Crystal  Symmetry  System  Functional  Result
Zr4AuC2P  P-6m2  -  r²SCAN  intensity reflection coefficient at 450 nm 44 %; intensity reflection coefficient at 550 nm 40 %; intensity reflection coefficient at 633 nm 29 %; intensity reflection coefficient at 650 nm 31 %
HfZr9Al2  P4/mmm  -  r²SCAN  volume-normalized absorption cross section of a small nanosphere in water (400–700 nm) 14 μm²/μm³; volume-normalized absorption cross section of a small nanosphere in water (700–1350 nm) 4.1 μm²/μm³
Sr3HfV2O9  C2  -  r²SCAN+U  modulus of rigidity (G) 102 GPa; E 254 GPa; Poisson's ratio 0.25; mass per unit volume 6.19 g/cm^3; bulk modulus under hydrostatic loading 167 GPa; Ranganathan–Ostoja-Starzewski anisotropy index 0.03
Zr3InB  Pm-3m  -  r²SCAN  volume-normalized absorption cross section of a small nanosphere in water (400–700 nm) 8.4 μm²/μm³; volume-normalized absorption cross section of a small nanosphere in water (700–1350 nm) 2.6 μm²/μm³
bilayer perovskite Sr3Rh2O7  -  -  HSE  largest sphere-integrated Rh moment magnitude 0.56 μB; largest sphere-integrated O moment magnitude 0.13 μB
PrAgOSe  P4/nmm  -  r²SCAN  4p orbital population per Se atom (occupied states) 4.9; occupied Se 4p band center relative to the valence band maximum -2.34 eV
NpCl2F5  P-1  -  r²SCAN+rVV10  splitting between the top valence band and the next same-spin band 0.14 eV
SnGe3Br8  R-3m  -  r²SCAN+rVV10  energy spacing of the two uppermost valence bands 0.32 eV
LaScIrO6  P-31c  -  r²SCAN shifted to the HSE06 gap  static refractive index n(0) 2.40; high-frequency relative permittivity 5.75; refractive index at 589 nm 2.89; long-wavelength birefringence 0.107; birefringence at 589 nm 0.283; absorption threshold for vertical transitions at α = 1 μm⁻¹ 2.20 eV
Zr5RuCu4  P4/mmm  99Ru nuclear gamma resonance (NGR) spectrum  r²SCAN  Ru IS vs. Ru metal 0.01 mm/s; Ru Mössbauer quadrupole coupling constant e²qQ -0.13 mm/s; ruthenium electric field gradient (Vzz) -1.68 ×10²¹ V/m²; η of the EFG at Ru 0.00
RbPN2  C2/c  -  r²SCAN  mean Bader atomic volume of rubidium 27.1 Å3; mean Bader atomic volume of phosphorus 3.9 Å3; mean Bader atomic volume of nitrogen 20.1 Å3
LiTl2MoCl6  R-3m  -  HSE  theoretical smallest direct band-gap energy Eg,dir 3.48 eV
Na2ZnGe2S6  Cc  -  r²SCAN  stiffness matrix element C46 2.2 GPa
ZrCu4Al8  I4/mmm  -  r²SCAN  ε2^inter(0.5 eV) 97; ε2^inter(0.75 eV) 73; ε2^inter(1 eV) 52; ε2^inter(1.25 eV) 45; ε2^inter(1.5 eV) 34; ε2^inter(2 eV) 29
D019 MoRh3  -  -  r²SCAN  modulus of rigidity (G) 142 GPa; E 367 GPa; Poisson's ratio 0.29; mass per unit volume 12 g/cm^3; bulk modulus under hydrostatic loading 296 GPa; Ranganathan–Ostoja-Starzewski anisotropy index 0.08
Ta6MnGa2  P-62m  -  r²SCAN  manganese electric field gradient (Vzz) 7.38 ×10²¹ V/m²; η of the EFG at Mn 0.00; absolute value of eQV_zz/h at the manganese nucleus 58.9 MHz; frequency of the uppermost Mn NQR line 17.7 MHz; gallium electric field gradient (Vzz) 6.92 ×10²¹ V/m²; η of the EFG at Ga 0.00
BaEuCu2Te2F2  P4mm  -  r²SCAN  electron density-of-states effective mass 0.46 m_0; CB effective density of states at 300 K 8e+18 cm⁻³; E(next same-spin CB) − E(lowest CB) 0.51 eV; effective hole mass for density of states calculations 46 m_0; effective valence band density of states (300 K) 7.9e+21 cm⁻³; splitting between the top valence band and the next same-spin band 0.00 eV
MgPt3Zn2  P4/mmm  -  r²SCAN  unscreened Drude ħω_p 6.90 eV; smallest eigenvalue of the unscreened plasma frequency tensor 6.70 eV; lowest plasmon energy 14.92 eV; localised surface plasmon Q factor (−ε1/ε2) for 633 nm light 0.44; opaque-surface solar absorptance α_sol 34 %; light transmittance τv of a 10 nm layer 29 %
CaYAg10  Pmmm  -  r²SCAN  volume-normalized absorption cross section of a small nanosphere in water (400–700 nm) 44 μm²/μm³; volume-normalized absorption cross section of a small nanosphere in water (700–1350 nm) 2.7 μm²/μm³
C30H20Cl2  P-1  -  r²SCAN+rVV10 shifted to the HSE06 gap  589 nm refractive index for polarization 37° off the c-axis 1.67; 589 nm refractive index for polarization 55° off the c-axis 2.20; real part of the refractive index at 589 nm with the electric field 36° off the a axis 3.42
Ta4Fe7Si6  Im-3m  -  r²SCAN  formation energy -0.34 eV atom⁻¹
C8H4N2  P2_1/c  -  HSE  theoretical smallest direct band-gap energy Eg,dir 4.11 eV; bandgap calculated with spin–orbit coupling (SOC) 4.11 eV
Ni2Ga2Ge  P-3m1  -  r²SCAN  nickel electric field gradient (Vzz) -0.20 ×10²¹ V/m²; η of the EFG at Ni 0.00; absolute value of eQV_zz/h at the nickel nucleus 0.782 MHz; frequency of the uppermost Ni NQR line 0.391 MHz; gallium electric field gradient (Vzz) -5.83 ×10²¹ V/m²; η of the EFG at Ga 0.00
Li2Ge3Br8  C2/m  -  r²SCAN+rVV10  me* 0.51 m_0
TlHCl4  C2/c  -  r²SCAN+rVV10  theoretical smallest direct band-gap energy Eg,dir 2.75 eV; bandgap calculated with spin–orbit coupling (SOC) 2.67 eV
Hf2ZrS6  C2/m  -  r²SCAN+rVV10  effective hole mass for density of states calculations 3.1 m_0; effective valence band density of states (300 K) 1.3e+20 cm⁻³; energy spacing of the two uppermost valence bands 0.00 eV
NaLi2Sc3S6  C2/m  -  r²SCAN  absolute value of eQV_zz/h at the lithium nucleus 0.0063 MHz; frequency of the uppermost Li NQR line 0.0034 MHz
Sn3Bi  Immm  -  r²SCAN+rVV10  mean Bader atomic volume of tin 27.9 Å3; mean Bader atomic volume of bismuth 30.8 Å3
Sc2Mg2Ag3  R-3m  -  r²SCAN  intensity reflection coefficient at 450 nm 46 %; intensity reflection coefficient at 550 nm 50 %; intensity reflection coefficient at 633 nm 57 %; intensity reflection coefficient at 650 nm 58 %
C6H8N2O  P2_1/c  -  r²SCAN+rVV10  mean Bader atomic volume of carbon 8.6 Å3; mean Bader atomic volume of hydrogen 5.9 Å3; mean Bader atomic volume of oxygen 18.1 Å3; mean Bader atomic volume of nitrogen 15.0 Å3
Ba5CaTe6  C2/m  -  r²SCAN+rVV10  pressure derivative of the band gap -65.0 meV/GPa; theoretical derivative of the band gap with respect to ln V 2.17 eV; theoretical volume deformation potential of the minimum direct band gap 1.69 eV; bulk modulus under hydrostatic loading 33.3 GPa
CaAgP  Pnma  -  r²SCAN  energy spacing of the two uppermost valence bands 0.46 eV